Simulation summary

PBEsol gives GaAlNAs (space group #156) an atomic volume of 16.1 Å³ per atom.